DFT results

At the vdW-DF2 level, copper(II) bromide (space group P-3m1) shows a lowest optical phonon at the zone centre (negative if imaginary) of 47.22 cm⁻¹.
At the DFT (LDA) level, chalcopyrite zinc germanium arsenide (uniaxial [001] strain of +1.5%, laterally clamped) shows a lowest optical phonon at the zone centre (negative if imaginary) of 70.25 cm⁻¹.
At the r²SCAN+rVV10 level, InGaO3 (space group R-3) (biaxial ε_∥ = +2%, (0001) plane) shows a lowest optical phonon at the zone centre (negative if imaginary) of 135.4 cm⁻¹.
According to DFT-PBEsol, NiAl2 (space group I4/mmm) (biaxial ε_∥ = -0.5%, (001) plane) has a lowest optical phonon at the zone centre (negative if imaginary) of 202.2 cm⁻¹.
According to PET-OMAD-S (machine-learned potential), Li5AgTe3 (space group P-62m) has a lowest optical phonon at the zone centre (negative if imaginary) of -47.05 cm⁻¹.
At the DFT-PBEsol level, an isolated sheet of tantalum disulfide shows a lowest optical phonon at the zone centre (negative if imaginary) of 224.9 cm⁻¹.
At the DFT-PBE level, sodium bifluoride (space group R-3m) shows a lowest optical phonon at the zone centre (negative if imaginary) of 145.7 cm⁻¹, a mean electronic relative permittivity of 1.706, a long-wavelength refractive index (mean over directions) of 1.306 and a birefringence (extraordinary less ordinary index) of 0.075. When it is measured, the refractive index is 1.26 (at 589 nm, middle principal value).
At the DFT-PBEsol level, zinc blende ZnSe (+1% axial strain in the [111] direction) shows a lowest optical phonon at the zone centre (negative if imaginary) of 206.4 cm⁻¹.
At the DFT-PBEsol level, In2GaP3 (space group Imm2) shows a lowest optical phonon at the zone centre (negative if imaginary) of 64.86 cm⁻¹.
At the DFT-PBEsol level, tetragonal lithium indium oxide (biaxial ε_∥ = +1.2%, (001) plane) shows a lowest optical phonon at the zone centre (negative if imaginary) of 138.8 cm⁻¹, a mean electronic relative permittivity of 4.474, a long-wavelength refractive index (mean over directions) of 2.115 and a birefringence (extraordinary less ordinary index) of -0.023.
At the DFT-PBE level, 2H-SiC (space group P63mc) (-0.5% biaxial strain in the (0001) plane) shows a lowest optical phonon at the zone centre (negative if imaginary) of 257.0 cm⁻¹ and a mean electronic relative permittivity of 7.059. In the lab, unstrained SiC (2H, P63mc) shows an electronic permittivity of 6.84 (along c).
At the DFT-PBE level, InGaAlP3 (space group P3m1) (applied [0001]–[11-20] shear of +1.5%) shows a lowest optical phonon at the zone centre (negative if imaginary) of 59.27 cm⁻¹.
At the PET-OMAD-S (machine-learned potential) level, YSc2AlN4 (space group P2/m) shows a lowest optical phonon at the zone centre (negative if imaginary) of -107.0 cm⁻¹.
According to SevenNet-l3i5 (machine-learned potential), K4PbP2 (space group R-3m) has a lowest optical phonon at the zone centre (negative if imaginary) of -55.57 cm⁻¹.
According to PET-OMat-S+D3(BJ) (machine-learned potential), AlB5N3P3 (space group Amm2) has a lowest optical phonon at the zone centre (negative if imaginary) of -263.1 cm⁻¹.
At the PET-MAD-S 1.6 (machine-learned potential) level, TiSiC2 (space group P3m1) (+0.5% uniaxial strain along [0001]) shows a lowest optical phonon at the zone centre (negative if imaginary) of 233.8 cm⁻¹.